First-principles data

[MS-B86bl] Hf4PtGa3 [Pmm2], neutral Ga-on-Pt antisite, 32-atom cell: DOS within ~0.4 eV of E_F = 0.598 states/eV per atom
[optPBE-vdW] orthorhombic Cu2SrO3 [Pmmn]: DOS within ~0.4 eV of E_F = 0.304 states/eV per atom
[HSE] ZnRhRuTi, (110)-oriented slab, thickness ≈ 9 Å, Ir substituted for the outermost Rh: DOS within ~0.2 eV of E_F = 0.443 states/eV per atom
[PET-MAD-S 1.6 (machine-learned potential)] monoclinic MoWZrN2 [Cc]: bulk elastic modulus = 270 GPa
[BEEF-vdW] orthorhombic RuTaSi(010) surface [Pnma], film thickness 5.8 Å: DOS within ~0.2 eV of E_F = 0.960 states/eV per atom
[r2SCAN+SOC] hexagonal TiCuGe(11-20) surface [P63mc], film thickness 8.1 Å (remark: doubtful: it includes the strain energy of another functional's geometry): surface energy γ = 1.71 J/m2
[r²SCAN] orthorhombic Co3Si(001) surface [Cmcm], film thickness 10.9 Å: calculated VBM–CBM gap = 0.00 eV; vs experiment: bulk Co3Si (phase not stated): band gap 0 eV (metallic, no gap)
[r²SCAN] tetragonal ZnNiRhV [P4mm]: DOS within ~0.2 eV of E_F = 0.905 states/eV per atom, avg. Fermi velocity v_F = 3.003 10⁵ m/s
[OFR2] Au14CuGe [Amm2], neutral Cu-on-Au antisite (site 2 of 7), 32-atom cell: DOS within ~0.4 eV of E_F = 0.327 states/eV per atom
[PET-OMAD-S (machine-learned potential)] monoclinic Ta2TiC2(110) surface [C2/c], film thickness 4.4 Å: surface energy γ = 3.61 J/m2
[r²SCAN] monoclinic Pt2BaSb2(110) surface [C2/m], film thickness 9.5 Å: avg. NN distance r_NN = 2.759 Å, film thickness (nucleus to nucleus) = 7.625 Å, minimum atomic pair distance r_min = 2.589 Å
[GGA-PBEsol] MgTiCu4 [P4/mmm], neutral Ti-on-Cu antisite (9-fold site), 24-atom cell (remark: doubtful): net spin magnetic moment per cell = 2.722 Bohr magnetons
[HSE12s] monoclinic Sn2Au3Ca2 [C2/m]: DOS within ~0.4 eV of E_F = 0.269 states/eV per atom
[r²SCAN] tetragonal Mo4NbTa3 [P4/mmm]: DOS within ~0.4 eV of E_F = 0.709 states/eV per atom
[vdW-DF2] monoclinic SnCoLi2S4 [Pc], Sb substituting for Co (Sb_Co), on 1 of 4 sublattice sites (remark: doubtful: it includes the strain energy of another functional's geometry): substitution energy E_sub = 1.34 eV
[HSE] hexagonal Ag6La2Ca [P6/mmm]: DOS within ~0.4 eV of E_F = 0.570 states/eV per atom